DFT results

According to DFT-PBEsol, BaFe2TiO6 [P4/mmm] (on the lattice of BaFe2ZrO6) (remark: doubtful) has a mean distance to the closest neighbouring atom of 2.007 Å and a ⟨dNN⟩ (Ti site, 12-fold coordination) of 2.518 Å. At the DFT-PBEsol level, Al4Ta3C6 [R-3m] (on the lattice of Al4Hf3C6) shows a mean distance to the closest neighbouring atom of 2.094 Å and a ⟨dNN⟩ (Ta site, 6-fold coordination) of 2.299 Å. According to DFT-r2SCAN, In6As5Sb [Pm] (+3% shear strain between [010] and [100]) (remark: doubtful: the k-mesh, or the interpolation on it, may be too coarse) has a mean distance to the closest neighbouring atom of 2.655 Å, a d_min(In–first shell) of 2.628 Å and a maximum distance from In to its first-shell neighbors of 2.806 Å. According to DFT-PBEsol, MgZn3O4 [I-42m] (+3% biaxial strain in the (001) plane, other dimensions held) has a mean distance to the closest neighbouring atom of 2.010 Å, a d_min(O–first shell) of 2.009 Å and a maximum distance from O to its first-shell neighbors of 2.012 Å.